First-principles data

Calculations on the etch reaction ZrF4(s) + 2 H(Me2amd)(g) → ZrF2(Me2amd)2(g) + 2 HF(g) (Me2amd = N,N'-dimethylacetamidinate) of bulk ZrF4 in C2/c with ωB97M-V//r²SCAN+rVV10 (remark: only r2SCAN+rVV10 has a lab check's verdict) yield an overall reaction energy per atom removed of 3.36 eV. Calculations on the reaction Al* + 3 F* + Zn(C2H5)2(g) → Al vacancy + AlF2(C2H5)(g) + ZnF(C2H5)(g) at a top Al atom (originally bonded to 2 O and 2 F) on amorphous Al2O3 surface with an F coverage of 7.2 nm⁻² (surface unit cell of 1.11 nm²) with rev-vdW-DF2//r²SCAN+rVV10 (remark: r2SCAN+rVV10 missed its lab check on which materials etch; one patch of a glass that a learned potential made; the surface is metastable, as it has a lower form) yield an overall reaction energy per atom removed of 3.25 eV.